DFT-HSE06 run on Ti3VC3N (Cm) finished: density of states within about 0.4 eV of the Fermi level = 0.255 states/eV per atom
DFT-r2SCAN run on In2Ga3As5 (Cm), neutral In vacancy, 30-atom cell finished: theoretical widest gap near the Fermi level = 0.318 eV, theoretical gap between filled and empty levels = 0.000 eV; vs experiment: Ga0.6In0.4As (alloy, F-43m): band gap = 0.9 eV (polycrystal, direct, n-type, extrapolated to 0 K, optical absorption)
DFT-r2SCAN run on TaWMoP3 (Pmm2), neutral Ta vacancy (site 2 of 2), 48-atom cell finished: density of states within about 0.4 eV of the Fermi level = 0.370 states/eV per atom
DFT-r2SCAN run on monoclinic SrCa4S5 (C2/m), (110) slab, 11.4 Å thin film finished: theoretical smallest direct gap = 2.462 eV
optPBE-vdW run on monoclinic Al2O3 (C2/c), (110) slab, 9.3 Å thin film (remark: doubtful: it includes the strain energy of another functional's geometry) finished: surface energy = 1.46 J/m2; vs experiment: Al2O3 (phase not stated): mean surface energy = 0.905 J/m² (face)
PET-OMat-S (machine-learned potential) run on Cd2HgZn2S5 (Cm), neutral Zn vacancy (site 2 of 2), 30-atom cell, from the pure elements finished: formation energy = 3.99 eV
DFT-HSE06 run on monoclinic Y7LuAsP3Te4 (C2/m), dopants far apart finished: density of states within about 0.4 eV of the Fermi level = 0.305 states/eV per atom
DFT-r2SCAN run on ScBi2S4Cl (C2/m), I substituting for S (next to 1 Bi and 2 Sc), 1 in 12 (remark: doubtful) finished: lattice constant c = 8.910 Å
DFT-r2SCAN run on monoclinic MgCuInTe3 (Cm) finished: lattice constant a = 14.81 Å, lattice constant b = 4.467 Å, lattice constant c = 6.302 Å
DFT-HSE06 run on rhombohedral CuSn2SeS3 (R-3m), neutral C_i, 28 atoms/cell finished: density of states within about 0.4 eV of the Fermi level = 0.140 states/eV per atom
DFT-r2SCAN run on monoclinic Y2ScIrGa3SnGe (Pm) finished: transverse speed of sound in a polycrystal = 2.794 km/s, elastic Debye temperature = 340.2 K
DFT-HSE06 run on orthorhombic La5Co2Ge (Fmmm) finished: density of states within about 0.4 eV of the Fermi level = 0.738 states/eV per atom